At the r2SCAN meta-GGA level, an O atom (bonded to 2 In and 2 Ga; 2.88 Å from the defect) at an O vacancy (charge 0; the missing O was bonded to 2 In and 2 Zn; nearest metals In at 1.5 Å, Zn at 2.3 Å, In at 2.3 Å, Zn at 3.3 Å and Ga at 3.4 Å) in amorphous InGaZnO4 of low density (5.24 g/cm³) (remark: not checked against measurements; a learned potential made the glass; with the core hole its sign may differ) shows an initial-state chemical shift of the O 1s binding energy from its mean in the defect-free film of 0.49 eV and an initial-state O 1s core-level binding energy shift relative to the same atom in the defect-free structure of -0.07 eV.